DFT results

compound, space group, system, method, result
Rh-In compound Rh2In5, "C2/m, No. 12", (4 0 -3) surface plane, r2SCAN+rVV10, surface energy γ 1.14 J m-2
Rh-Cu compound Rh3Cu, "R-3m, No. 166", spin-orbit: if heavy, linear response in r2SCAN, electron-phonon interaction constant λ 0.41
Ba11C2N10, "P42/mnm, No. 136", -, DFT (r2SCAN), calculated VBM–CBM gap 0.62 eV
manganese niobium sulfide (MnNb3S6), "P6322, No. 182", -, "r2SCAN, for the best-conducting or the mean polarisation", lowest plasmon energy (best-conducting or mean polarization) 0.70 eV
Ba6PtAg, C2, (111) surface, DFT (r2SCAN), surface energy γ 0.36 J m-2
ZnCu2SiSe3S, "Cm, No. 8", -, r2SCAN+rVV10, net magnetization 0.00 Bohr magnetons per atom
La-Co-Tl-Sn compound La3Co2TlSn6, "Cmmm, No. 65", -, "r2SCAN+rVV10, from the optical spectrum", intraband plasma frequency 2.95 eV
Nd2Mg7, R-3m, -, r2SCAN+rVV10, K_0 41 GPa
HgCd2O3, C2/m, -, DFT (r2SCAN), atomic volume 14.7 A^3/atom
Sr-Ag-Cd compound Sr2Ag5Cd5, "Cmmm, No. 65", -, DFT (r2SCAN), atomic volume 23.2 A^3/atom
Y3P2Se, "C2/m, No. 12", -, DFT (r2SCAN), volumetric mass density 4.86 g/cm^3; ΔE vs. competing phases -6 meV/atom; cohesive energy of the solid 5.62 eV/atom; electronic density of states at the Fermi level N(E_F) 0.26 per eV per atom
Y4AsS2, "Cmcm, No. 63", -, DFT (r2SCAN), atomic volume 23.5 A^3/atom
zirconium nitride (Zr2N), "P42/mnm, No. 136", -, DFT (r2SCAN), "electrical resistivity of a square nanowire 8 nm wide at 300 K (r2SCAN, with any SOC correction) 22.3 μΩ-cm; τ_Drude(300 K) 11.33 fs; Ziman resistivity ρ_e-ph at T = 77 K (r²SCAN plus SOC correction, if any) 2.68 μΩ-cm; plasma energy ħω_p (r2SCAN) 3.98 eV; (1/ρ)(dρ/dT) of the phonon-limited resistivity at 300 K in r2SCAN with any SOC correction 0.420 % per K; ratio of worst-direction to best-direction resistivity in r2SCAN, after any SOC correction 2.81"
rhodium tin antimonide (Rh4SnSb), "Pmn21, No. 31", -, DFT (r2SCAN), volumetric mass density 11.38 g/cm^3; ΔE vs. competing phases 9 meV/atom; cohesive energy of the solid 4.96 eV/atom; electronic density of states at the Fermi level N(E_F) 0.76 per eV per atom
Sr2GeO4, "P-3m1, No. 164", -, hybrid DFT (HSE06), calculated minimum direct energy gap 4.46 eV
Sn2Cd2AsP3, "C2, No. 5", -, DFT (r2SCAN), "r2SCAN-BTE phonon thermal conductivity at 300 K, maximised over all directions 13.07 W/(m·K)"